DFT results

Ga₃AlAs₃Sb (P3m1, no. 156), Sn on the Ga site (Sn(Ga)) (site 3 of 3), 1 out of 12; PW91 (remark: doubtful: it includes the strain energy of another functional's geometry); substitutional energy 1.0 eV